DFT results

| compound | symmetry | system | functional | remark | result |
|---|---|---|---|---|---|
| one K atom on suspended single-layer 1H-TaS<sub>2</sub> containing one Ta vacancy | - | in its adsorbed configuration | rev-vdW-DF2 | the same calculation in r2SCAN+rVV10 missed its lab check | magnitude of z relative to the sheet midplane 3.86 Å |
| MoO<sub>2</sub>Cl* → MoO<sub>2</sub>* + Cl* on Mo(111) | - | - | harmonic transition-state theory on r²SCAN+rVV10//rev-vdW-DF2 | the same calculation in rev-vdW-DF2 missed its lab check on barriers | log10 k<sub>f</sub>(200 °C) in s⁻¹ 9.7; log10 k<sub>f</sub>(300 °C) in s⁻¹ 10.2; log10 k<sub>f</sub>(400 °C) in s⁻¹ 10.7; log10 of the site-normalized backward rate constant in s⁻¹ at unit coverages, 300 °C 8.9 |
| Mo(HN(CH3)2)(N(CH3)2)2N adsorbed on Mo/N-terminated β-Mo2N(001) | - | - | rev-vdW-DF2 | this method missed its lab check | formation energy taking Mo(s), CH<sub>4</sub>(g), NH<sub>3</sub>(g) and H<sub>2</sub>(g) as the reference states 2.24 eV |
| the reaction Ru(chd)(CO)* → Ru(chd)* + CO* on Ru(0001) | - | chd: 1,3-cyclohexadiene | harmonic transition-state theory on rev-vdW-DF2 | this method missed its lab check on barriers | log10 k<sub>f</sub>(200 °C) in s⁻¹ 7.9; log10 k<sub>f</sub>(300 °C) in s⁻¹ 9.0; log10 k<sub>f</sub>(400 °C) in s⁻¹ 9.7; log10 of the site-normalized backward rate constant in s⁻¹ at unit coverages, 300 °C 8.6 |
| clean Si0.25Ge0.75(001)-2×1 | - | band of the rock of GeH3 bonded to Si (mixed with the motion of the slab's own bonds; 2 modes per cell) at the reacting site after the step GeH4(g) → GeH3* + H* (at the two atoms of one dimer (bare Si and bare Si)), cell covering 2.5 square nanometres | r²SCAN+rVV10 | the product may have lower forms | intensity-weighted centroid of the harmonic frequencies 465 cm-1; harmonic frequency with H replaced by D 379 cm-1 |
| reduced-density amorphous InGaZnO<sub>4</sub> (ρ = 5.24 g cm⁻³) | - | Zn atom (bonded to 3 O; to 4 O without the defect; 2.76 Å from the defect) at an O vacancy (charge +2; the missing O was bonded to 1 Ga and 3 Zn; nearest metals Zn at 1.8 Å, Ga at 2.0 Å, Zn at 2.8 Å, Zn at 2.8 Å and In at 3.5 Å) | HSE06 on r²SCAN geometries | such values missed their lab check; a learned potential made the glass; includes a lasting rearrangement of the glass | ⁶⁷Zn NMR quadrupolar coupling parameter C_Q 58.6 MHz |
| KRh2As2 | I4/mmm | r2SCAN structure | PBEsol + Boltzmann transport with a constant mean free path | not checked against measurements | orbital contribution to the transverse MR ratio (3-axis avg., B·λ = 100 T·nm) 1.3 %; orbital contribution to the transverse MR ratio (3-axis avg., B·λ = 1000 T·nm) 45 %; orbital contribution to the longitudinal magnetoresistance at Bλ = 100 T nm, averaged over x, y and z 0.21 %; orbital contribution to the longitudinal magnetoresistance at Bλ = 1000 T nm, averaged over x, y and z 6.9 % |
| hydroxylated m-ZrO<sub>2</sub>(-111) surface (4.5 bridging OH/nm²) | - | reaction O-H* + Mo(NMe2)4 → O-Mo(NMe2)3* + HNMe2 (Mo(NMe2)4 = tetrakis(dimethylamido)molybdenum), cell footprint 1.33 nm² | HSE06-D3(BJ)//r²SCAN+rVV10 | not checked against measurements; its electronic state is in doubt; the gaseous product is hardly bound there | energy change of reaction from isolated reactants to adsorbed products -1.14 eV |
| bilayer H-MoTe<sub>2</sub> at 0° twist with the stacking sequence AbA BcB | - | at 8 GPa vertical pressure, sites listed from the bottom up, capitals for anions | optB86b-vdW | not checked against measurements | vacuum-aligned VBM (upper-side vacuum) -4.380 eV; conduction band minimum relative to the top vacuum level -4.124 eV |
| α-cristobalite SiO<sub>2</sub>(101) with a single-silanol density of 4.9 nm⁻² | - | band of the Si-O stretch of OH bonded to Si (mixed with the motion of the slab's own bonds; one mode per cell) at the reacting site after the step O-H* + SiMe3Cl → O-SiMe2Cl* + CH4, cell covering 1.6 square nanometres | PBEsol | not checked against measurements; the product may have lower forms | IR band intensity per simulation cell (electric field along the surface normal) 14 km/mol |
| oxygen vacancy in a stack of (001)-oriented monoclinic HfO<sub>2</sub> between two TaN(001) electrodes | - | 3-fold Hf-coordinated site in m-HfO<sub>2</sub>, 4.4 Å from the electrode's outermost plane at interface 1, 7.5×10¹³ cm⁻² | r²SCAN | one site in one model; not checked against measurements | E<sub>form</sub> (E<sub>F</sub> = electrode Fermi level, μ referenced to molecular O<sub>2</sub>) 6.75 eV; ΔE(O at this site → O interstitial inside the metal electrode), negative if downhill 4.45 eV; energy to transfer this site's O onto an already vacant N site of the electrode (negative if energetically favourable) 4.04 eV; energy change on moving this site's O atom to the closer interface (negative if energetically favorable) 0.39 eV |
| wurtzite ZnO with Na on 16.7% of the cation sites and Al on 16.7% of the cation sites | - | stress-free, one quasi-random Zn32Na8Al8O48 cell, single domain | PBEsol | the same calculation in r2SCAN+rVV10 missed its lab check; the gap is narrow, which makes responses unsure | d<sub>33</sub> 13.5 pm/V; d<sub>31</sub> -6.3 pm/V; d<sub>15</sub> -11.9 pm/V; effective piezoelectric coefficient d33,f of a clamped film along c 6.91 pm/V |